DFT results

ZrSnSi2O8 (No. 82), +1.5% isotropic strain within the (001) plane
functional: GGA-PBEsol
lowest photon energy hν with α ≥ 10 μm⁻¹: 3.600 eV
optical reflectivity at a wavelength of 589 nm: 14.82 %
real part of the complex refractive index at 589 nm: 2.252
extinction coefficient κ (λ = 589 nm): 0.000
real part of the complex refractive index at 193 nm: 2.575
extinction coefficient κ (λ = 193 nm): 0.648

cubic SrTiO3 (No. 221), under +3% shear between [001] and [110]
functional: r²SCAN
lowest photon energy hν with α ≥ 10 μm⁻¹: 3.052 eV
optical reflectivity at a wavelength of 589 nm: 19.01 %
real part of the complex refractive index at 589 nm: 2.546
extinction coefficient κ (λ = 589 nm): 0.000
real part of the complex refractive index at 193 nm: 1.633
extinction coefficient κ (λ = 193 nm): 0.816
experiment: unstrained SrTiO3 (Pm-3m): refractive index 2.49 (average index, visible)

InGa4AlAs6 (Pmm2)
functional: HSE06
lowest photon energy hν with α ≥ 10 μm⁻¹: 2.551 eV
optical reflectivity at a wavelength of 589 nm: 31.73 %
real part of the complex refractive index at 589 nm: 3.567
extinction coefficient κ (λ = 589 nm): 0.209
real part of the complex refractive index at 193 nm: 1.822
extinction coefficient κ (λ = 193 nm): 2.592

ordered Mg0.4Cd0.4Zn0.2Te (No. 44)
functional: r²SCAN
lowest photon energy hν with α ≥ 10 μm⁻¹: 2.863 eV
optical reflectivity at a wavelength of 589 nm: 24.48 %
real part of the complex refractive index at 589 nm: 2.956
extinction coefficient κ (λ = 589 nm): 0.078
real part of the complex refractive index at 193 nm: 1.844
extinction coefficient κ (λ = 193 nm): 2.267

In3GaAl2As6 (Cm), +2.4% biaxial strain in the (001) plane
functional: HSE06
lowest photon energy hν with α ≥ 10 μm⁻¹: 2.354 eV
optical reflectivity at a wavelength of 589 nm: 31.77 %
real part of the complex refractive index at 589 nm: 3.564
extinction coefficient κ (λ = 589 nm): 0.252
real part of the complex refractive index at 193 nm: 1.675
extinction coefficient κ (λ = 193 nm): 2.624

MgZnBiSbN4 (Pc), +2% biaxial strain in the (001) plane
functional: DSH
lowest photon energy hν with α ≥ 10 μm⁻¹: 2.491 eV
optical reflectivity at a wavelength of 589 nm: 27.01 %
real part of the complex refractive index at 589 nm: 3.164
extinction coefficient κ (λ = 589 nm): 0.000
real part of the complex refractive index at 193 nm: 2.179
extinction coefficient κ (λ = 193 nm): 1.558

SiSe2 (No. 72), pressurized to 6 GPa
functional: HSE06+D3
lowest photon energy hν with α ≥ 10 μm⁻¹: 3.764 eV
optical reflectivity at a wavelength of 589 nm: 20.80 %
real part of the complex refractive index at 589 nm: 2.677
extinction coefficient κ (λ = 589 nm): 0.000
real part of the complex refractive index at 193 nm: 2.955
extinction coefficient κ (λ = 193 nm): 1.875

chalcopyrite AgAlSe2, ε_[001] = +1%, uniaxial
functional: GGA-PBEsol
lowest photon energy hν with α ≥ 10 μm⁻¹: 2.650 eV
optical reflectivity at a wavelength of 589 nm: 26.25 %
real part of the complex refractive index at 589 nm: 3.084
extinction coefficient κ (λ = 589 nm): 0.221
real part of the complex refractive index at 193 nm: 2.024
extinction coefficient κ (λ = 193 nm): 2.078
experiment: unstrained AgAlSe2 (chalcopyrite, I-42d): refractive index 2.47

Nb2MoO8 (No. 35)
functional: GW (G₀W₀@PBE)
lowest photon energy hν with α ≥ 10 μm⁻¹: 3.744 eV
optical reflectivity at a wavelength of 589 nm: 16.95 %
real part of the complex refractive index at 589 nm: 2.400
extinction coefficient κ (λ = 589 nm): 0.000
real part of the complex refractive index at 193 nm: 2.070
extinction coefficient κ (λ = 193 nm): 1.545

BaLuCuS3 (No. 63)
functional: HSE06
lowest photon energy hν with α ≥ 10 μm⁻¹: 4.093 eV
optical reflectivity at a wavelength of 589 nm: 19.02 %
real part of the complex refractive index at 589 nm: 2.547
extinction coefficient κ (λ = 589 nm): 0.000
real part of the complex refractive index at 193 nm: 2.400
extinction coefficient κ (λ = 193 nm): 1.226

ordered Cs0.5Li0.5O4Br0.5Cl0.5 (No. 160)
functional: GW (G₀W₀@PBEsol)
lowest photon energy hν with α ≥ 10 μm⁻¹: 8.352 eV
optical reflectivity at a wavelength of 589 nm: 4.865 %
real part of the complex refractive index at 589 nm: 1.566
extinction coefficient κ (λ = 589 nm): 0.000
real part of the complex refractive index at 193 nm: 1.686
extinction coefficient κ (λ = 193 nm): 0.000

Rb2AgLuF6 (No. 225)
functional: r²SCAN
remark: doubtful: two programs disagree under PBEsol
lowest photon energy hν with α ≥ 10 μm⁻¹: 6.795 eV

O (No. 136), pressurized to 4 GPa
functional: r2SCAN+D4
lowest photon energy hν with α ≥ 10 μm⁻¹: 6.457 eV
optical reflectivity at a wavelength of 589 nm: 3.767 %
real part of the complex refractive index at 589 nm: 1.482
extinction coefficient κ (λ = 589 nm): 0.000
real part of the complex refractive index at 193 nm: 1.962
extinction coefficient κ (λ = 193 nm): 0.138
experiment: O2 (solid) at ambient pressure: refractive index 1.25 (4 K)

ordered AlAs0.875Sb0.125 (No. 146)
functional: HSE06
lowest photon energy hν with α ≥ 10 μm⁻¹: 2.170 eV
optical reflectivity at a wavelength of 589 nm: 42.53 %
real part of the complex refractive index at 589 nm: 4.726
extinction coefficient κ (λ = 589 nm): 0.330
real part of the complex refractive index at 193 nm: 1.400
extinction coefficient κ (λ = 193 nm): 2.844

Rb3CrO4 (I-42m)
functional: r²SCAN
lowest photon energy hν with α ≥ 10 μm⁻¹: 2.970 eV
optical reflectivity at a wavelength of 589 nm: 9.695 %
real part of the complex refractive index at 589 nm: 1.892
extinction coefficient κ (λ = 589 nm): 0.131
real part of the complex refractive index at 193 nm: 2.009
extinction coefficient κ (λ = 193 nm): 1.064

BaCuSnF6 (No. 5)
functional: HSE06
lowest photon energy hν with α ≥ 10 μm⁻¹: 6.055 eV
optical reflectivity at a wavelength of 589 nm: 4.954 %
real part of the complex refractive index at 589 nm: 1.573
extinction coefficient κ (λ = 589 nm): 0.000
real part of the complex refractive index at 193 nm: 1.859
extinction coefficient κ (λ = 193 nm): 0.329